Crystal	Space group	Case	Functional	Remark	Result
SrTiO3 (perovskite)	-	(111) film clamped to the lattice of SrIrO3, space group Cc, pseudocubic axes a ≤ b ≤ c	r2SCAN+rVV10	not checked against measurements; functionals disagree on how polar it is; omits the quantum motion that keeps real SrTiO3 non-polar	mean polar displacement of Ti along a 0.064 Å; mean polar displacement of Ti along b 0.053 Å; mean polar displacement of Ti along c 0.053 Å
amorphous In-Ga mixed oxide with a molar In-to-Ga ratio of 1:5	-	O atom (bonded to 3 Ga; 2.46 Å from the defect) at an O vacancy (charge +2; the missing O was bonded to 3 Ga; nearest metals Ga at 1.7 Å, Ga at 2.1 Å, Ga at 2.2 Å, Ga at 2.4 Å and Ga at 3.2 Å)	HSE06 on r2SCAN geometries	such values missed their lab check; a learned potential made the glass	quadrupole coupling C_Q of ¹⁷O 4.08 MHz
bare Cu2O(111) surface	-	ordered monolayer of the phosphonic acid C10H6F17O3P (R-PO(OH)2 → RPO3H* + H*, R = 1H,1H,2H,2H-perfluorodecyl, H* on a surface anion), molecules packed at 3.23 per nm², 1 to a cell	optB88-vdW on rev-vdW-DF2 geometries	not checked against measurements; a non-stoichiometric surface may be more stable; includes a rearrangement of the surface	reaction energy per molecule (from the uncoated surface and the gas, negative if favourable) -3.58 eV
trigonal In3Pt2	No. 164	r2SCAN-optimized geometry	r2SCAN + Boltzmann transport with a constant mean free path	not checked against measurements	transverse orbital magnetoresistance Δρ/ρ (averaged over three axes, with field times mean free path at 100 T nm) 0.98 %; transverse orbital magnetoresistance Δρ/ρ (averaged over three axes, with field times mean free path at 1000 T nm) 29 %; longitudinal orbital magnetoresistance Δρ/ρ (averaged over three axes, with field times mean free path at 100 T nm) 0.47 %; longitudinal orbital magnetoresistance Δρ/ρ (averaged over three axes, with field times mean free path at 1000 T nm) 11 %
beta-Si3N4	-	Ag replacing Si (Ag_Si)	r²SCAN	this charge state isn't settled	distance from the Ag atom to its nearest neighbour, N (charge 0) 1.98 Å; displacement of the Ag atom from the lattice site (charge 0) 0.14 Å; distance from the Ag atom to its nearest neighbour, N (charge -1) 2.03 Å; displacement of the Ag atom from the lattice site (charge -1) 0.16 Å
interstitial O solute at the [001] Σ5 (310) symmetric tilt grain boundary in C1 CoSi2	-	1 solute atom per 0.89 nm²	r²SCAN	not checked against measurements; the host has moments that may be an artifact; the fracture surfaces are metastable	Rice-Wang change in the work of separation per solute atom (negative if embrittling) (solute at its most stable site on either fracture surface) -1.20 eV; change in the work of separation per area (solute at its most stable site on either fracture surface) -0.22 J/m²; free-surface segregation energy from an interstitial site in bulk CoSi2 (negative if bound) (solute at its most stable site on either fracture surface) -2.70 eV
H-passivated In0.5Ga0.5P(001) with a 2×2 reconstruction	-	reaction H* → H(g) (desorption of a radical) at a surface P atom, one hydrogen atom per dimer, 1.28 nm² surface cell	r2SCAN+rVV10	not checked against measurements; one random arrangement of the alloy	desorption energy 3.32 eV
model 3 of a 4H-SiC slab with SiO2-covered polar surfaces	-	added F atom (bonded to 1 Si at 1.60 Å; 0.9 Å into the amorphous SiO2 from the interface at the Si face (0001) of 4H-SiC) at a Si dangling bond (backed by three C) with added F (charge 0; 0.1 Å into the amorphous SiO2 from the interface at the Si face (0001) of 4H-SiC) in a stack	PBEsol ΔSCF on HSE06 geometries	atoms' shifts narrowly missed their lab check; one small model of the interface	core-level F 1s binding energy (from the valence band maximum of 4H-SiC, calibrated to one measured line) 684.80 eV
monoclinic HfO2	No. 14	H–La defect pair (H_i–La_Hf), charge -1, spin 1/2, about C1 symmetry, nucleus: Hf with 7 O at 2.05 to 2.26 Å, 3.46 Å from the atom with the most spin	PBEsol on HSE06 geometries	this charge is never the stable one	net spin on the atom (in its Voronoi cell) 0.023 electrons
2H-phase WS2 (P63/mmc) with 6.25% substitution of P for S (dopant density 2.3×10²¹ cm⁻³)	-	layered bulk, neutral dopants in a periodic supercell, undoped r2SCAN+rVV10 lattice parameters, without SOC	HSE06 on r2SCAN+rVV10 geometries	this method missed its lab check	optical effective mass along c (undoped host with as many holes in rigid bands) 1.11 m_e; optical effective mass perpendicular to c (undoped host with as many holes in rigid bands) 0.677 m_e
neutral Pd atom interacting with a neutral Lu atom in vacuum	-	putative electronic ground state	scalar-relativistic r2SCAN	-	highest occupied orbital energy (1.4 Å apart) -3.27 eV; highest occupied orbital energy (1.5 Å apart) -3.29 eV; highest occupied orbital energy (1.6 Å apart) -3.30 eV; highest occupied orbital energy (1.8 Å apart) -3.36 eV; highest occupied orbital energy (2 Å apart) -3.44 eV; highest occupied orbital energy (2.2 Å apart) -3.52 eV
neutral P atom interacting with a neutral Os atom in vacuum	-	lowest-energy state found, classical scattering from the repulsive branch, P incident on Os at rest, as a function of laboratory energy	scalar-relativistic r2SCAN	not checked against measurements	nuclear stopping cross section (at 116 eV) 110 eV Å²; nuclear stopping cross section (at 349 eV) 208 eV Å²; nuclear stopping cross section (at 1163 eV) 369 eV Å²; nuclear stopping cross section (at 3488 eV) 566 eV Å²